Computed values

crystal & symmetry & system & method & remark & result \\
\hline
the aqueous cleavage of the Si-C bond of Si(OH)3-C6H5 (a cluster model of a low-k film, as made or after a plasma) by acid hydrolysis with H3O⁺ & - & 3 further explicit waters, etchant at 1 mol/L, direct path with no adduct & PBE0-D3(BJ)/SMD//B3LYP-D4 & this method missed its lab check; the change with temperature is unreliable; probably too high, as the hydronium must stay beside the bond & log10 of the Eyring rate per bond in s⁻¹ (80 °C, 1 mol/L of etchant) -6.3; log10 of the Eyring rate per bond in s⁻¹ (160 °C, 1 mol/L of etchant) -4.6 \\
purple plague & Fm$\bar{3}$m, cubic & argon trapped by the gold vacancy, Ar coordinated by 8 Al & r2SCAN & - & shortest Ar-Al distance 2.82 Å; distance of Ar from the nearest ideal Au site (a vacated one) 1.00 Å \\
Al vacancy near the interface of a SiO$_{2}$ layer on the polar faces of Al$_{0.25}$Ga$_{0.75}$N & - & 0.6 Å into the Al0.25Ga0.75N from interface 1, the metal face, (0001), of Al0.25Ga0.75N against SiO2, at a site bonded to 3 N + 1 O & TASK & one site in one model; one charge is only metastable; the defect moves or rebonds away from this site; includes a wider rearrangement of the stack; not converged with the cell's size; the same calculation in HSE06 missed its lab check & transition level above valence band of Al0.25Ga0.75N (+4/+3) -0.64 eV \\
β-Si$_{3}$N$_{4}$(0001) with surface densities of 6.0 nm⁻² for NH$_{2}$ and 6.0 nm⁻² for NH & - & band of the less bonded N-H stretch of hydrogen-bonded NH2 bonded to Hf and Si (one mode per cell) at the reacting site before the step N-HfCl3* + NH3 → N-HfCl2(NH2)* + HCl (earlier: HfCl4 binds at N-H and loses Cl as HCl), lateral cell size 1.5 nm² & PBEsol & such values missed their lab check in r2SCAN+rVV10 & harmonic wavenumber 3369 cm-1 \\
NiN* dissociation to Ni* and N* on the Al-terminated NiAl(100) surface & - & - & harmonic transition-state theory on RPBE//rev-vdW-DF2 & - & log10 of the forward rate constant in s⁻¹ (200 °C) 10.4; log10 of the forward rate constant in s⁻¹ (300 °C) 10.8; log10 of the forward rate constant in s⁻¹ (400 °C) 11.1; log10 of the backward rate constant in s⁻¹ (300 °C, per site at unit coverages) 2.7 \\
Ir(111) (clean surface) & - & Cl atom (bonded to Ge) of intact adsorbed GeCl4, adsorption density 0.98 nm⁻² & RPBE ΔSCF on r2SCAN+rVV10 geometries & its lab check passed, but had no case like this; partly dissociated, with a bond stretched by over 18%; at best metastable, as a reacted form is lower; a charge-transfer final state, so the main line may lie higher & core-level Cl 2p3/2 binding energy (from the Fermi level, calibrated to one measured line) 198.15 eV \\
gaseous SnH2(NCMe) & - & name: (acetonitrile)dihydridotin & G0W0@ωB97X-D3(BJ)//ωB97X-D3(BJ) & not checked against measurements & binding energy of occupied level 2 (counted from the highest, with levels of like energy grouped) 9.8 eV; binding energy of occupied level 3 (counted from the highest, with levels of like energy grouped) 13.4 eV; binding energy of occupied level 4 (counted from the highest, with levels of like energy grouped) 13.6 eV; binding energy of occupied level 5 (counted from the highest, with levels of like energy grouped) 13.8 eV; binding energy of occupied level 6 (counted from the highest, with levels of like energy grouped) 16.8 eV; binding energy of occupied level 7 (counted from the highest, with levels of like energy grouped) 17.1 eV \\
reaction intermediate of HfF$_{4}$ + SnCl$_{4}$ → HfClF$_{3}$ + SnCl$_{3}$F (ligand exchange, gas phase) & - & on the singlet surface, new bonds made with the old ones still present & ωB97X-D3(BJ) & - & Hf-F distance (bond that the reaction breaks) 1.99 Å; Hf-F Mayer bond order (bond that the reaction breaks) 0.67; Sn-Cl distance (bond that the reaction breaks) 2.36 Å; Sn-Cl Mayer bond order (bond that the reaction breaks) 0.79; Hf-Cl distance (bond that the reaction forms) 2.75 Å; Hf-Cl Mayer bond order (bond that the reaction forms) 0.31 \\
wurtzite AlN & P63mc & Mg on Al's site next to Sc on Al's site, charge 0, spin 1/2, about Cs symmetry, nucleus: Sc with 4 N at 2.04 to 2.05 Å, part of the defect, 4.98 Å from the atom with the most spin & r2SCAN on HSE06 geometries & transition-metal guests' couplings missed their lab check & isotropic ⁴⁵Sc hyperfine coupling a 16.4 MHz; axial ⁴⁵Sc hyperfine coupling b (A∥ = a + 2b) 3.28 MHz \\
rutile titanium dioxide & - & Ru atom occupying a Ti lattice site ($\mathrm{Ru_{Ti}}$), net magnetization 3 μB (q = +1), 2 μB (q = 0), metastable geometry for q = +1 & DD-r2SCAN + one-dimensional multiphonon theory with HSE06 coupling & depends on the cell's size; from an extrapolated curve; other routes probably dominate; depends on where the coupling is taken; such values missed their lab check badly, and real capture can be far faster & direct multiphonon capture cross-section at 300 K (electron capture at charge +1) 2.5e-19 cm² \\
short-circuited Pt(001)/BaTiO$_{3}$(001)/Pt(001) capacitor with a tetragonal P4mm film & - & 17 cation planes thick, ending in TiO2, fcc Pt strained to fit the film, abrupt single-domain model, with Nb in place of all the outermost cations at its top interface, polarized toward the top interface, reached by spontaneous reversal from the opposite polarity, planes counted from the interface that the polarization points away from & r2SCAN+rVV10 & not checked against measurements & out-of-plane polar cation-anion offset in cation plane 13 0.15 Å; out-of-plane polar cation-anion offset in cation plane 14 0.14 Å; out-of-plane polar cation-anion offset in cation plane 15 0.15 Å; out-of-plane polar cation-anion offset in cation plane 16 0.14 Å; out-of-plane polar cation-anion offset in cation plane 17 0.37 Å \\
non-crystalline In–Ga–Zn oxide with [In]:[Ga]:[Zn] = 5:1:3 & - & O atom (bonded to 1 In and 2 Ga; 3.64 Å from the defect) at an O vacancy with one H 2.5 Å away (charge -1; as H on metal; the missing O was bonded to 2 In, 1 Ga and 1 Zn; the metals nearest to the vacant site are In at 1.8 Å, In at 1.9 Å, In at 2.7 Å, In at 3.3 Å and Ga at 3.6 Å) & r2SCAN & such values missed their lab check; a learned potential made the glass; it may ionize in a larger cell; metals trap two of the electrons, and in HSE06 such forms are almost never as stable as charge +1 & quadrupole coupling C_Q of ¹⁷O 3.69 MHz; field-gradient asymmetry η 0.39 \\